Calculated properties

With DFT-PBE, we obtain for Hf2ON2 (P-3m1) a density ρ of 11.01 g/cc and a cohesive energy Ec of 7.31 eV per atom.

With DFT-r2SCAN, we obtain for CsMn3O6 (Cm) a density ρ of 4.22 g/cc, a formation energy ΔEcp relative to the most competing phases of -13 meV atom⁻¹ and a cohesive energy Ec of 4.82 eV per atom.

Calculations on NaFe(TeO3)2 (P2_1/c) with DFT-r2SCAN yield a density ρ of 5.39 g/cc and a cohesive energy Ec of 4.10 eV per atom.

Calculations on K2NaMnH5 (I4/mcm) with DFT-r2SCAN yield a density ρ of 1.73 g/cc and a cohesive energy Ec of 2.14 eV per atom.

With DFT-r2SCAN, we obtain for Zr3Sn (Pm-3m) a density ρ of 7.31 g/cc, a formation energy ΔEcp relative to the most competing phases of 30 meV atom⁻¹, a cohesive energy Ec of 5.48 eV per atom and a total DOS at the Fermi energy of 0.98 per eV per atom.

Calculations on CuZnPS4 (I-4) with DFT-r2SCAN yield a density ρ of 3.61 g/cc, a formation energy ΔEcp relative to the most competing phases of 5 meV atom⁻¹ and a cohesive energy Ec of 3.43 eV per atom.

With DFT-PBEsol, we obtain for Cs3Pb2F11 (I4/mmm) a density ρ of 4.71 g/cc.

With DFT (LDA), we obtain for Co2AlSi2 (P-3m1) a density ρ of 5.69 g/cc and a total DOS at the Fermi energy of 0.28 per eV per atom.

Calculations on AcSe (P6_3/mmc) with r2SCAN+rVV10 yield a density ρ of 7.99 g/cc, a cohesive energy Ec of 5.42 eV per atom and a total DOS at the Fermi energy of 0.076 per eV per atom.

Calculations on CaGd2SnC (P4/mmm) with DFT-r2SCAN yield a density ρ of 6.63 g/cc, a formation energy ΔEcp relative to the most competing phases of 28 meV atom⁻¹, a cohesive energy Ec of 4.82 eV per atom and a total DOS at the Fermi energy of 0.09 per eV per atom.

Calculations on half-Heusler LaPtBi (F-43m) with DFT-r2SCAN yield a density ρ of 10.77 g/cc, a formation energy ΔEcp relative to the most competing phases of -76 meV atom⁻¹ and a total DOS at the Fermi energy of 0.01 per eV per atom.

With DFT-PBE, we obtain for Rb2TiBr6 (Fm-3m) a density ρ of 3.68 g/cc, a formation energy ΔEcp relative to the most competing phases of -22 meV atom⁻¹ and a cohesive energy Ec of 3.18 eV per atom.